DFT results

Calculations on grain boundary diffusion of Co along the Σ5 (210)[001] symmetric tilt grain boundary in fcc Rh with r2SCAN (remark: this method missed its lab check) yield a relative energy of substitutional Co, referenced to the most stable Co state there of 0.00 eV, a substitutional cobalt–rhodium vacancy pair energy relative to the most stable cobalt state there of 1.14 eV and a Co interstitial(cy) energy relative to the Co ground-state configuration there of 0.38 eV.